Q: What does DFT (PBEsol) give for monoclinic Ni2PAs [C2/m] (+1.6% biaxial strain parallel to (100))?
A: The density of states within about 0.2 eV of the Fermi level is 0.475 states/eV per atom, the energy relative to the unstrained cell is 5.565 meV/atom and the mean in-plane stress, positive in tension is 4.206 GPa.

Q: What does EAM (force field) give for monoclinic Ti2MoFe [P2/m] (ε_[001] = -2%, uniaxial) (remark: doubtful: it relaxed to a cell whose proportions differ from the given one's by over 8%)?
A: The energy relative to the unstrained cell is 2.689 meV/atom and the uniaxial stress, positive in tension is -2.857 GPa.

Q: What does PET-MAD-S 1.6+D3(BJ) (machine-learned potential) give for a 2D sheet of PtS2 (+4.8% in-plane biaxial strain)?
A: The lowest optical phonon at the zone centre (negative if imaginary) is 275.8 cm⁻¹.

Q: What does DFT (PBEsol) give for tetragonal La3FeAl2O9 [P4/mmm] (-2% biaxial strain parallel to (001))?
A: The lattice constant a is 3.697 Å, the lattice constant c is 11.56 Å, the density is 7.048 g/cm³, the mean distance to the nearest neighbour is 2.014 Å, the shortest distance from La to its first shell of neighbours is 2.614 Å and the longest distance from La to its first shell of neighbours is 2.679 Å.

Q: What does r2SCAN meta-GGA give for Mg2ZnO3 [P-3m1] (-1.6% biaxial strain in the (0001) plane)?
A: The calculated band gap is 4.01 eV.

Task: estimate the PBE+D3(BJ) result for trigonal Hf3V2S2Se8 [P3m1].
Answer: energy of formation -1.08 eV/atom

Task: estimate the PBE+D3(BJ) result for hexagonal ReSSe [P-6m2] (remark: without LO-TO splitting).
Answer: top optical phonon 343 cm-1

Q: What does DFT-LDA give for orthorhombic SnSi3C4 [Amm2] (ε_[100] = +1.6%, uniaxial)?
A: The hole mass (harmonic mean over directions) is 0.463 m_e.